Within r²SCAN+rVV10, the reaction N-H* + HfCp(NMe2)3 → N-Hf(C5H5)(NMe2)2* + HNMe2 (HfCp(NMe2)3 = (cyclopentadienyl)tris(dimethylamido)hafnium) on TiN(111), with a full layer of NH in the places of the next N (0.93 nm² cell) (remark: not checked against measurements) is found to have a reaction energy from the separated reactants to the separated products of -0.46 eV.
The reaction O-[C6H12BO2]* + Hf(NMe2)4 → O-Hf(NMe2)3* + [C6H12BO2]NMe2 (Hf(NMe2)4 = tetrakis(dimethylamido)hafnium) at a full inhibitor layer of pinacolborane (bound by HBpin + H* → BC6H12O2* + H2; 3.3 per nm²) on amorphous HfO2 with 6.7 OH per nm² (1.19 nm² cell, gas at 10 Pa) was studied in transition-state theory on HSE06-D3(BJ)//r²SCAN+rVV10 (remark: not checked against measurements; from a constrained structure, not a true saddle; one patch of a glass that a learned potential made; the final products' energy is unknown; with estimated vibrations), where its log10 of net reaction events per site per second at 150 °C, disregarding competing reactions equals -85.3, its log10 of net reaction events per site per second at 250 °C, disregarding competing reactions equals -70.5 and its log10 of net reaction events per site per second at 350 °C, disregarding competing reactions equals -60.4.
Within ωB97M-V//r²SCAN+rVV10, an inhibitor layer of phenylphosphonic acid (bound by PhPO3H2 + OH* → PC6H6O3* + H2O) on methyl-terminated amorphous SiO$_2$ with residual OH (2.8 Si-CH$_3$ and 1.4 OH per nm²), a model of SiOCH (1.45 nm² surface unit cell) (remark: r2SCAN+rVV10 missed its lab check on layers' densities and losses; another form might fill its gaps; one patch of a glass that a learned potential made; the slab may have a lower form) is found to have a number of molecules per unit area at saturation (until sites run out or further molecules gain over 0.5 eV less than the first) of 0.7 molecules per nm².
Within transition-state theory on r²SCAN+rVV10, the reaction Hf(NMe2)4 → C8H23HfN4* + H* (by C-H scission; Hf(NMe2)4 = tetrakis(dimethylamido)hafnium) at a full inhibitor layer of p-toluidine (bound by toluidine → C7H8N* + ½ H2; 1.9 per nm²), less one molecule per cell, on bare Ru(0001) (1.57 nm² cell, gas at 10 Pa) (remark: not checked against measurements; with estimated vibrations) is found to have a log10 of net reaction events per site per second at 150 °C, disregarding competing reactions of 4.1, a log10 of net reaction events per site per second at 250 °C, disregarding competing reactions of 4.1 and a log10 of net reaction events per site per second at 350 °C, disregarding competing reactions of 4.0.
The reaction [C4H9S]* + Hf(OtBu)4 → OtBu* + [C4H9S]Hf(OtBu)3 (Hf(OtBu)4 = tetrakis(tert-butoxo)hafnium) at a full inhibitor layer of butanethiol (bound by BuSH → C4H9S* + ½ H2; 6.1 per nm²), less one molecule per cell, on clean W(110) (supercell area 1.48 nm², p$_{gas}$ = 10 Pa) was studied in transition-state theory on rev-vdW-DF2//r²SCAN+rVV10 (remark: not checked against measurements; from a constrained structure, not a true saddle; the final products' energy is unknown; the reference layer relaxed to a lower form; with estimated vibrations), where its log10 of net reaction events per site per second at 150 °C, disregarding competing reactions equals -103.7, its log10 of net reaction events per site per second at 250 °C, disregarding competing reactions equals -85.3 and its log10 of net reaction events per site per second at 350 °C, disregarding competing reactions equals -72.7.
The reaction HfCl4 → HfCl3* + Cl* at a full inhibitor layer of imidazole (bound by imidazole → C3H3N2* + ½ H2; 6.1 per nm²), less one molecule per cell, on bare Cu(111) (1.48 nm² cell, gas at 10 Pa) was studied in transition-state theory on optB88-vdW//r²SCAN+rVV10 (remark: not checked against measurements; with estimated vibrations), where its lg(k/s⁻¹) for the reaction starting from the adsorbed state, 250 °C equals -1.8.